First-principles data

Within PBEsol, Li2BaSiSSe3 (Cm, monoclinic) is found to have a theoretical VBM–CBM gap of 1.94 eV.